DFT results

1. amorphous InGaZnO4 (cooled at 3 K/ps), Ga atom (bonded to 4 O; 3.09 Å from the defect) at an O vacancy holding one H (charge +1; as H on metal; the missing O was bonded to 3 In and 1 Zn; nearest metals Zn at 2.0 Å, In at 2.0 Å, In at 2.7 Å, In at 3.1 Å and Ga at 3.3 Å): LAK on r2SCAN geometries (remark: such values missed their lab check; a learned potential made the glass) ⁷¹Ga quadrupolar coupling constant C_Q 7.5 MHz
2. SiCl2N(C(CH3)(NCH(CH3)2))(CH(CH3)2) adsorbed on the (110) surface of CoSi2 terminated by both Co and Si: rev-vdW-DF2 longest Si-Cl bond length in the adsorbate 2.13 Å
3. Ge(100)-(2×1), with one H on each dimer atom, reaction Ge-H* + GeCl4 → Ge-GeCl3* + HCl, 1.28 nm² cell: HSE06-D3(BJ)//r2SCAN+rVV10 (remark: not checked against measurements) net reaction energy with reactants and products at infinite separation -0.71 eV
4. Mo(110) surface with a 1/2 ML (2×1) oxygen overlayer in threefold sites, surface Mo atom (bonded to O and 10 Mo, and to N of the adsorbate; 1.0 Å below the adsorbate-free surface's top heavy atom) beside intact adsorbed NH3, 0.89 nm⁻² coverage: RPBE ΔSCF on r2SCAN+rVV10 geometries Mo 3d5/2 core-level binding energy (CLBE, Fermi-level reference, aligned to one measured peak) 228.08 eV, Mo 3d5/2 core-level shift with respect to the substrate line 0.18 eV
5. gas-phase dissociative ionization e⁻ + tBuCOOH → (CH3)3CCO2 + H⁺ + 2 e⁻, parent molecule: pivalic acid: PBE0-D3(BJ)//ωB97X-D3(BJ) E_th (thermochemical, 0 K) 18.03 eV
6. reaction Al(CH3)3* → Al(CH3)2* + CH3* on Al/Ni-terminated NiAl(110) precovered with 1.2 iPr-amd per nm², 1.64 nm² cell, iPr-amd: N,N'-diisopropylacetamidinate: rev-vdW-DF2 (remark: this method missed its lab check on clean surfaces' barriers; the saddle has no imaginary mode on a rigid slab) forward activation barrier from the adsorbed reactant 0.14 eV, E_a,app (from the gas-phase reactant) -0.38 eV
7. TiN(111) surface with a full O monolayer at bulk-continuation N sites, one in three O present as O-H, reaction O-H* + MoO2Br2 → O-MoO2Br* + HBr, supercell area 0.93 nm², p_gas = 10 Pa: transition-state theory on rev-vdW-DF2//r2SCAN+rVV10 (remark: this method missed its lab check on sticking probabilities; crowded by its periodic images; the adsorbed molecule is an ion; the path was followed in a higher electronic state) activation energy for reaction out of the adsorbed state from the Arrhenius equation at 250 °C 0.86 eV, log k (base 10, k in s⁻¹) for the surface reaction from the adsorbed state at 250 °C 4.3
8. 5-atom Ag cluster on the Cu(100) surface, lowest-energy isomer identified, without surface reaction: RPBE (remark: the same calculation in r2SCAN+rVV10 missed its lab check; a larger cell may hold a lower, longer shape) energy gain per atom on clustering of isolated adatoms (positive if clustering is favourable) 0.12 eV, dissociation energy for loss of one atom as an isolated adatom 0.13 eV, formation energy per metal atom (reference: bulk metal) 0.00 eV, E_b = (E_slab + n E_atom − E_cluster/slab)/n 2.02 eV, fragmentation energy, N → 3 + 2 atoms, both fragments adsorbed 0.13 eV